Simulation summary

Ra₂CaWO₆ in No. 225 | r²SCAN | formation enthalpy -3.02 eV per atom
YbGa4Ge2 in I4cm | r²SCAN | bandwidth of hyperbolic dispersion 0.00 eV | mean imaginary part of the interband dielectric function from 800 to 2500 nm 48